r²SCAN run on Zr2Pd3Cd(110) surface in P4mm finished: surface energy = 1.43 J/m²
Boltzmann equation in r2SCAN run on stannite-type Cu2ZnSiTe4 finished: share of the lattice thermal conductivity that is tunnelling between modes at 300 K by the Boltzmann equation in r2SCAN = 1.38 %, ratio of the best direction's lattice thermal conductivity to the worst's at 300 K by the Boltzmann equation in r2SCAN = 1.26, lattice thermal conductivity in its worst direction at 300 K by the Boltzmann equation in r2SCAN = 7.30 W/(m K), mean width of the phonons, as a share of their frequency, at 300 K by the Boltzmann equation in r2SCAN = 1.02 %, mean lattice thermal conductivity in r2SCAN at 300 K = 8.56 W/(m K)
r²SCAN run on LaMg4Ag2 in I4/mmm finished: volume = 22.1 Å³ per atom
r²SCAN run on PtSO4 in C2/c finished: volume = 14.3 Å³ per atom
r²SCAN run on Zr2Al4C5 in R-3m finished: mean linear thermal expansion at 300 K in the full quasi-harmonic approximation by r2SCAN = 6.1 10⁻⁶/K, share of the positive part of the expansion at 300 K that modes with a negative Grüneisen parameter cancel, by r2SCAN = 0.00 %
r2SCAN+rVV10 run on In3GaP4 in P-43m finished: volume = 27.4 Å³ per atom
r²SCAN run on Mg3V2O8 in Cmce finished: lattice thermal conductivity along a at 300 K by the Boltzmann equation in r2SCAN = 9.27 W/(m K), lattice thermal conductivity along b at 300 K by the Boltzmann equation in r2SCAN = 8.65 W/(m K), lattice thermal conductivity along c at 300 K by the Boltzmann equation in r2SCAN = 10.59 W/(m K), free path beyond which half of the heat is carried at 300 K by the Boltzmann equation in r2SCAN = 50.9 nm, mean lattice thermal conductivity with one isotope of each element at 300 K by the Boltzmann equation in r2SCAN = 9.55 W/(m K), share of the heat-carrying phonons' scattering that is by four-phonon collisions at 300 K by the Boltzmann equation in r2SCAN = 3.0 %
strained cells' levels (r2SCAN, without spin-orbit coupling) run on Cd4ZnTe5 in R3m finished: electrons' deformation potential = 5.2 eV
G₀W₀@r2SCAN run on Y2TiAl3 in R-3m finished: lifetime of electrons at 2 eV by G0W0 = 3.7 fs, inelastic mean free path of electrons at 2 eV by G0W0 = 0.9 nm, inelastic mean free path of electrons at 5 eV by G0W0 = 0.4 nm, lifetime of holes at 2 eV by G0W0 = 3.0 fs, inelastic mean free path of holes at 2 eV by G0W0 = 1.3 nm
r²SCAN run on Rb2Te2 in P-62m finished: volume = 48.3 Å³ per atom
r²SCAN run on Fe2CrAl(210) surface in F-43m finished: work function = 4.27 eV
r2SCAN0 run on Sc3Al5O12 in Ia-3d finished: static permittivity = 14.9
r2SCAN+U run on Ca5VO6 in C2/m finished: bulk modulus = 125 GPa
r²SCAN run on CuGeAsTe in R3m finished: energy of formation = -0.05 eV per atom
r2SCAN+rVV10 run on TlAsO2 in Pca21 finished: net moment = 0.00 μB per atom
HSE run on Sc2Se3 in Fddd finished: lattice thermal conductivity in its best direction at 300 K by the Boltzmann equation in HSE06 = 4.19 W/(m K)